| Crystal | Space group | Theory | Real relative permittivity (n² − k²) at 633 nm | Imaginary permittivity ε″ at 633 nm |
|---|---|---|---|---|
| monoclinic Ti4CN | P21/c | r2SCAN | 5.0 | 17 |
| tetragonal Sr2Au4GaSn3 | P-4m2 | r2SCAN | -6.7 | 16 |
| ZrNbCo | Fmmm | r2SCAN | -5.0 | 29 |
| rhombohedral CaTaAs2 | R-3m | r2SCAN | 2.7 | 6.8 |
| Cu3Zn2 | Fdd2 | r2SCAN | -12 | 15 |
| Ba2AuZn6Al | C2/m | r2SCAN | -10 | 21 |
| tetragonal TiVNi | P4/nmm | r2SCAN | 3.8 | 25 |
| orthorhombic Ca2RhIrGe4 | Amm2 | r2SCAN | -0.26 | 12 |
| orthorhombic Pr2Al3Ge4 | Cmce | r2SCAN | 1.1 | 35 |
| tetragonal Y2AuZn7 | P-4m2 | r2SCAN | -11 | 8.3 |
| PdTeS | P3m1 | r2SCAN+rVV10 | -19 | 33 |
| orthorhombic YPtZn | Cmcm | r2SCAN | -5.9 | 14 |
| orthorhombic CaLa2Cu2Zn2Si4 | Immm | r2SCAN | 7.8 | 20 |
| hexagonal MgMn2C | P63/mmc | r2SCAN | -0.52 | 18 |
| tetragonal Ba5SnI4 | I4/m | r2SCAN+rVV10 | 1.4 | 4.7 |
| Rh2VSn | I4/mmm | r2SCAN | 3.2 | 19 |
| cubic MnNi4Au | F-43m | r2SCAN | -7.8 | 19 |
| tetragonal GdFe2B2 | I4/mmm | r2SCAN | 1.3 | 16 |
| cubic MgNi4Au | F-43m | r2SCAN | -7.8 | 19 |
| orthorhombic Cr2FeIr | Immm | r2SCAN | 4.5 | 31 |
| antiperovskite Fe3SnC | Pm-3m | r2SCAN | 6.7 | 16 |
| monoclinic Ti4NSe5 | C2/m | r2SCAN | 3.8 | 15 |
| orthorhombic Ba2InAl | Amm2 | r2SCAN | -0.12 | 13 |
| hexagonal Y3In | P63/mmc | r2SCAN | -1.3 | 16 |